## rhombohedral Ni3S2(01-12)/cubic CsCl(110) stack
r2SCAN+rVV10 with HSE06 band edges results
remark: this method failed a lab check: a barrier's change between two metals on one substrate
Schottky barrier Φn: 2.84 eV
Schottky barrier Φp: 3.75 eV

## amorphous SiO2/HfO2 with an oxide layer of 75% Dy and 25% Sc
r2SCAN results
remark: a learned potential made the glass
Vth change: -0.432 V
thickness increase: 2.45 Å
energy per cation relative to the crystalline oxide: 0.030 eV

## Fm-3m Ag(111) on Pm-3m HoTl(111)
r2SCAN+rVV10 results
work of interfacial separation: 1.80 J m-2
shortest film–substrate distance: 2.74 Å
work function difference (Ag minus HoTl): 0.270 eV

## L12 VRh3(110)/cubic Y2O3(110) stack
r2SCAN+rVV10 with HSE06 band edges results
remark: this method failed a lab check: a barrier's change between two metals on one substrate
Schottky barrier Φn: 1.67 eV
Schottky barrier Φp: 4.01 eV

## CoGa2Al6 (space group P-62m)
r2SCAN results
ρ: 4.25 g/cm³
energy above the convex hull of competing phases: 54 meV per atom
cohesive energy: 3.67 eV atom⁻¹
density of states at the Fermi level: 0.26 per eV per atom

## 3C-Ag(110)/orthorhombic InPO4(112) stack, fit 2
r2SCAN+rVV10 results
remark: this method failed a lab check: work of separation
work of interfacial separation: 0.917 J m-2

## cubic BeS(110)/hexagonal CdSe(11-20) heterojunction
r2SCAN+rVV10 with HSE06 band edges results
valence-band edge of BeS above that of CdSe: -0.790 eV
conduction-band edge of BeS above that of CdSe: 1.83 eV

## face-centered cubic Rh(111)/cubic SrHg(111) stack
r2SCAN+rVV10 results
work of interfacial separation: 2.52 J m-2
shortest film–substrate distance: 2.69 Å
work function difference (Rh minus SrHg): 2.25 eV

## cubic Lu2Ti2O7(110)/cubic GaAs(110) stack
r2SCAN+rVV10 results
work of interfacial separation: 0.467 J m-2
shortest film–substrate distance: 1.90 Å
interfacial dipole shift: -1.68 eV

## monolayer PtS2 stacked on monolayer SnS2
r2SCAN+rVV10 with HSE06 band edges results
remark: this method failed a lab check: barrier for holes
valence-band edge of SnS2 above that of PtS2: -0.504 eV

## a-HfO2 with a SbTa metal gate
r2SCAN with HSE06 band edges results
remark: a learned potential made the glass; doubtful
Schottky barrier Φp: 3.35 eV

## 1L-ZrS3 contacted by HfSiS
r2SCAN+rVV10 results
unrelaxed interfacial cleavage energy: 0.370 J m-2
interfacial separation d_int: 2.96 Å
work function Φ of the contact: 4.73 eV
vacuum level change (sheet-covered minus bare surface): 0.0658 eV

## a-ZrO2 with a CaGa metal gate
r2SCAN results
remark: a learned potential made the glass; this method failed a lab check: effective work function on HfO₂
effective work function: 3.49 eV

## RuSi2 (space group Cmce, #64)
r2SCAN results
ρ: 6.25 g/cm³
energy above the convex hull of competing phases: -47 meV per atom
cohesive energy: 5.78 eV atom⁻¹

## hexagonal SrPd5(10-10)/CrB-type TaB(111) stack, fit 3
r2SCAN+rVV10 results
work of interfacial separation: 4.30 J m-2
shortest film–substrate distance: 2.07 Å
work function difference (SrPd5 minus TaB): 0.937 eV

## cubic CuCl(110)/hexagonal BN(0001) heterojunction, fit 2
r2SCAN+rVV10 with HSE06 band edges results
valence-band edge of CuCl above that of BN: 0.796 eV
conduction-band edge of CuCl above that of BN: -2.36 eV

## rhombohedral Sr3P2O8(0001)/tetragonal MgF2(101) heterojunction
r2SCAN+rVV10 with HSE06 band edges results
valence-band edge of Sr3P2O8 above that of MgF2: 4.77 eV
conduction-band edge of Sr3P2O8 above that of MgF2: 2.67 eV

## R-3m Sb2Te3(0001) on Fdd2 PtF4(100)
r2SCAN+rVV10 results
work of interfacial separation: 0.745 J m-2
shortest film–substrate distance: 2.65 Å
interfacial dipole shift: -4.95 eV

## V6Cr5Co (space group Immm, #71)
r2SCAN+rVV10 results
ρ: 7.02 g/cm³
energy above the convex hull of competing phases: 26 meV per atom
cohesive energy: 4.47 eV atom⁻¹
density of states at the Fermi level: 0.61 per eV per atom

## cubic BaF2(110)/orthorhombic ScAlN2(110) [wurtzite (10-10)] heterojunction
r2SCAN+rVV10 with HSE06 band edges results
valence-band edge of BaF2 above that of ScAlN2: -4.26 eV
conduction-band edge of BaF2 above that of ScAlN2: 0.366 eV

## F-43m CdSe(111)A on R-3m B(10-11)
r2SCAN+rVV10 with HSE06 band edges results
valence-band edge of CdSe above that of B: -1.18 eV
conduction-band edge of CdSe above that of B: -1.84 eV

## P63/mmc TaS2(0001) on Pnma LaYO3(100)
r2SCAN+rVV10 results
remark: this method failed a lab check: work of separation
work of interfacial separation: 0.873 J m-2

## Fm-3m Au(111) on R-3c LaAlO3(11-20)
r2SCAN+rVV10 with HSE06 band edges results
remark: this method failed a lab check: a barrier's change between two metals on one substrate
Schottky barrier Φn: 2.04 eV
Schottky barrier Φp: 3.21 eV

## cubic Bi4Si3O12(110)/rhombohedral MgTiO3(10-14) stack
r2SCAN+rVV10 results
work of interfacial separation: 0.950 J m-2
shortest film–substrate distance: 2.01 Å
interfacial dipole shift: -0.0410 eV